ωB97X-D3(BJ) gives the reactant complex of the gas-phase protolysis ScCp2Cl + CH3OH → Sc(CH3O)Cp2 + HCl (singlet) an entropy change from the isolated reactants at 298 K and 1 bar of -172.8 J/(mol K) and a Hirshfeld charge of the first reactant fragment of -0.18 e.
DFT-r2SCAN gives oxygen vacancy (V_O) close to the interface between amorphous La$_{2}$O$_{3}$ and amorphous SiO$_{2}$ (3.3 Å from interface 1 in a-SiO$_{2}$, coordinated by 2 Si, E$_{F}$ at the a-La$_{2}$O$_{3}$ VBM, chemical potential referenced to O$_{2}$ molecules) (remark: one site in one model; not checked against measurements) a formation energy, charge state +2 of 6.19 eV, a formation energy, charge state +1 of 6.49 eV, a formation energy, charge state 0 of 6.13 eV and a formation energy, charge state -1 of 9.64 eV.
r2SCAN+rVV10 gives a neutral N atom on Ge's site in clean Ge(001)-2×1, strained by −3.0% in its plane (1.20 nm² cell) (remark: includes a rearrangement of the surface) a mean N–host bond length with N one atomic layer below the topmost layer of 2.04 angstrom and a ⟨d(N–host)⟩, layer 3, under a dimer row of 2.04 angstrom.
DFT-r2SCAN predicts that amorphous tin zinc oxide (Sn:Zn = 1:1 in atomic ratio) with interstitial hydrogen (155-atom supercell, sample 1) (remark: a learned potential made the glass; the activation energy is too high, to judge by measurements on In-Ga-Zn oxides) has a long-range migration enthalpy E$_{m}$ from the ground-state site, q = +1 of 1.39 eV.
rev-vdW-DF2 predicts that the formation of Ta(NH$_{2}$)(HI)I$_{4}$* from Ta(NH$_{3}$)I$_{5}$* on the N-terminated (10-11) facet of ε-phase TaN (remark: this method missed its lab check; the path may rise further; only an estimate, as no saddle converged; further bonds break past the saddle; the top lies below the separated reactants or products) has a forward barrier E$_{a}$,fwd, referenced to the adsorbed reactant of 0.57 eV.
optB88-vdW//rev-vdW-DF2 predicts that the elementary step SiHCl$_{3}$* → SiHCl$_{2}$* + Cl* on the Si termination of NbSi$_{2}$(10-12) at 5.2 nm⁻² I precoverage (cell cross-section 1.53 nm^2) (remark: the same calculation in rev-vdW-DF2 missed its lab check on clean surfaces' barriers) has an activation energy of the reverse reaction from the separately adsorbed products of 2.22 eV and a TS energy vs. gas-phase reactant of 1.03 eV.
r2SCAN+rVV10 gives the reaction SiH3(g) + Cl* → SiH3Cl(g) (abstraction by a radical) at a surface Ge atom on chlorine-covered germanium (110) surface (periodic surface cell, 1.36 nm²) (remark: includes the strain of a crowded layer) a ΔZPE of reaction (separated reactants → separated products) of 0.09 eV.
PW6B95-D3(BJ)//ωB97X-D3(BJ) predicts that the reaction of AlFI$_{2}$ with HI to form AlI$_{3}$ and HF in the gas phase has a ΔH$_{rxn}$ at 298 K of 30.3 kJ mol⁻¹.
r2SCAN+rVV10 predicts that CF$_{2}$ on an initially clean, non-crystalline Al$_{2}$O$_{3}$ surface (coverage 0.90 per nm², reacted: split into CF (on Al and O) and F (on Al), 1 C-F bond opened) (remark: not checked against measurements; one small patch, and a learned potential made the glass; other products may be lower) has an adsorption energy of the reacted state relative to the gas-phase molecule (negative if exothermic) of -3.58 eV.
LAK on r2SCAN geometries predicts that an H atom (neighbours In at 1.95 Å (which has 5 O), In at 2.03 Å (5 O); nearest O at 2.72 and 2.76 Å) at an O vacancy holding two H (charge +2; as one H on metal and a hydroxyl; the missing O was bonded to 4 In; nearest metals In at 2.1 Å, In at 2.3 Å, In at 2.5 Å, In at 2.6 Å and Ga at 3.3 Å) in amorphous In-Ga-Zn oxide (In:Ga:Zn = 4:1:1) (remark: such values missed their lab check, which had only other elements; a learned potential made the glass) has a NQCC C_Q for ²H of -0.027 MHz and a quadrupolar asymmetry parameter η$_{Q}$ of 0.62.
r2SCAN+rVV10//rev-vdW-DF2 gives the reaction Ru(dmpd)2* → Ru(CH3C(CH2)CHC(CH2)CH2)(dmpd)* + H* on Ru(10-15) precovered with 11.8 H per nm² (1.69 nm² cell, dmpd: 2,4-dimethylpentadienyl) (remark: the same calculation in rev-vdW-DF2 missed its lab check on clean surfaces' barriers) a TS energy vs. gas-phase reactant of -2.16 eV.
ωB97M-V/SMD//B3LYP-D4 predicts that the aqueous cleavage of the Si-O bond of SiF3-OPO(OH)2 (a cluster model of phosphosilicate glass) by HF with H3O⁺ (3 further explicit waters, etchant at 1 mol/L, its parts already together, associative path) (remark: this method missed its lab check) has a Gibbs free energy of the product complex relative to the separated reactants at 25 °C of -19.7 kJ mol⁻¹.
r2SCAN with semicore states predicts that a Zn atom (bonded to 4 O at 1.91 to 2.11 Å) (the lower in coupling of 2 such) in amorphous Ga-Zn-O with Ga:Zn = 1:1 (melt-quench model no. 7, without defects) (remark: such values missed their lab check; a learned potential made the glass) has a ⁶⁷Zn C_Q of 21.1 MHz.
HSE06 on r2SCAN geometries gives a Zn atom (neighbours O at 1.92, 1.99 and 2.00 Å; H at 1.58 Å; nearest metal In at 3.02 Å; 1.58 Å from the defect) at an O vacancy with one H 3.7 Å away (charge -1; as H on metal; the missing O was bonded to 1 In, 1 Ga and 2 Zn; the metals nearest to the vacant site are Zn at 1.6 Å, In at 2.0 Å, In at 2.2 Å, Zn at 2.3 Å and Ga at 3.0 Å) in amorphous 4:2:3 indium-gallium-zinc oxide (remark: such values missed their lab check; a learned potential made the glass; it may ionize in a larger cell; metals trap two of the electrons, and in HSE06 such forms are almost never as stable as charge +1) a ⁶⁷Zn C_Q of -21.0 MHz and a quadrupolar asymmetry parameter η$_{Q}$ of 0.55.
DD-PBE0 on HSE06 geometries predicts that a pair made of oxygen incorporated on the arsenic sublattice and an arsenic-on-gallium antisite defect (O$_{As}$–As$_{Ga}$) in zinc-blende gallium monoarsenide (charge 0, spin 1/2, about C3v symmetry, nucleus: As with 3 As at 2.49 Å, part of the defect and with the most spin) (remark: this charge is never the stable one; the cell is far too small for this state) has an arsenic-75 quadrupolar coupling constant C$_{Q}$ of -124 MHz and an integrated spin magnetization in the atom's Voronoi volume of 0.065 electrons.
transition-state theory on PBEsol with r2SCAN+rVV10's prefactor gives an individual Ni adatom on Cu(100) at +3% (tensile) in-plane biaxial strain (remark: not checked against measurements; the prefactor is assumed, and may be tenfold off) a rate per path of the adatom exchange mechanism with a surface-layer atom at 25 °C of 130000 s⁻¹, a rate per path of the adatom exchange mechanism with a surface-layer atom at 100 °C of 4.3e+06 s⁻¹, a rate per path of the adatom exchange mechanism with a surface-layer atom at 250 °C of 2.3e+08 s⁻¹ and a rate per path of the adatom exchange mechanism with a surface-layer atom at 400 °C of 2.1e+09 s⁻¹.